First-principles data

* Pd3F8 (C2/m): r2SCAN mass per unit volume 5.02 g/cm3, E_hull (compound itself excluded from the hull) 27 meV atom⁻¹, cohesive energy per atom 3.19 eV atom⁻¹
* Eu2PtSbCl (R3m): r2SCAN mass per unit volume 8.00 g/cm3, E_hull (compound itself excluded from the hull) 81 meV atom⁻¹, cohesive energy per atom 4.35 eV atom⁻¹, total DOS at the Fermi energy 0.37 per eV per atom
* Lu2SnTe4 (P2/c): r²SCAN+rVV10 mass per unit volume 6.96 g/cm3, E_hull (compound itself excluded from the hull) 35 meV atom⁻¹, cohesive energy per atom 4.39 eV atom⁻¹
* Cu2S (Fm-3m), no spin: r2SCAN mass per unit volume 6.26 g/cm3, cohesive energy per atom 3.71 eV atom⁻¹, total DOS at the Fermi energy 0.01 per eV per atom [lab value: Cu2S (phase not stated): cohesive energy = 3.55 eV per atom (heats of formation); Cu2S (β, cubic CaF2 type, Fm-3m): density = 5.6 g/cm³]